DFT results

Within PBEsol, a (110)-oriented AlCu2Ni surface in F-43m (4.0 Å film) is found to have an electron work function of 4.70 eV.
Within PBEsol, a (010)-oriented AlGa3As3Sb surface in Cm (8.2 Å film) is found to have a CBM depth below vacuum of 4.12 eV.
Within PBEsol, neutral V(Nb) (next to 2 C and 4 N) in Nb2Ti3CN4 in Cm (30-atom cell) is found to have a mean density of states in a window of roughly ±0.4 eV centred on EF of 0.335 states/eV per atom.
ordered HgTe0.25Se0.75 in P-43m was studied in PET-OMAD-S (machine-learned potential), where its volume equals 30.3 Å^3/atom.
MoTaC2 in P-6m2 was studied in PBEsol (remark: without LO-TO splitting), where its top zone-centre optical mode equals 725 cm-1.
Within PBE+D3(BJ), a freestanding sheet of SnZrS4 in P2/m (2 layers) is found to have a mean nearest-neighbor separation of 2.554 Å, a z_max − z_min of the atomic positions of 8.748 Å and an average layer spacing d_avg of 5.794 Å.
Within LDA, Al2GaInSb4 in I-42m is found to have a Vickers hardness (empirical model) of 4.535 GPa, a polycrystalline P-wave velocity of 4.287 km s⁻¹, a polycrystalline transverse sound velocity of 2.423 km s⁻¹ and a Debye temperature ΘD from the average sound velocity of 259.8 K.
Within PBE, Sn3ZrSi4S2O14 in Pm is found to have an electron effective mass m* of 0.39 m₀.
Within LDA, a (110)-oriented PtRuNb2 surface in P4/mmm (8.1 Å film) (remark: doubtful: it includes the strain energy of another functional's geometry) is found to have a surface energy per unit area of 2.92 J/m2.
a (10-10)-oriented wurtzite H4NF surface (7.5 Å film) was studied in LDA, where its surface energy per unit area equals 0.25 J/m2.
K2As2SnS6 in P-3 was studied in LDA, where its total (electronic + ionic) dielectric constant equals 12.4.
Within MACE-MPA-0 (machine-learned potential), a (10-10)-oriented Sn3SSe2 surface in P-3m1 (7.2 Å film) is found to have a surface energy per unit area of 0.21 J/m2.